Computed values

HSE06 predicts that a (1 0 0)-oriented surface of orthorhombic ordered Hg0.5Zn0.5Se (Pna21) (7.2 Å thin film) has a calculated smallest direct gap of 1.901 eV. HSE06+D3 gives a freestanding sheet of rhombohedral Hf3S3Se2Te (R3) (1 monolayer) an electron affinity of 4.72 eV.